First-principles data

Y2IrPt3Al4 in P-4m2, In substituting for Al (site 1 of 3), 1 in 16 by HSE12 => D(E) averaged from about 0.4 eV below to about 0.4 eV above E$_F$ 0.409 states/eV per atom
ordered YSc$_{0.5}$In$_{0.5}$N$_2$ in C2/m, no. 12, neutral Sc monovacancy (site 1 of 2), 32 atoms per supercell, pure elements as reference by DFT-LDA (remark: doubtful: it includes the strain energy of another functional's geometry) => defect formation energy 9.5 eV
Ca$_4$Zr$_3$TaN$_8$ in R-3m, no. 166, substitutional Hf impurity at the Zr site, substitution level 1/6 by r2SCAN+D3(BJ) => D(E) averaged from about 0.4 eV below to about 0.4 eV above E$_F$ 0.127 states/eV per atom
CeFe₂P₂ in I4/mmm, #139, (100)-oriented surface, 5.7 Å film by hybrid DFT (HSE06) => electron work function 4.1 eV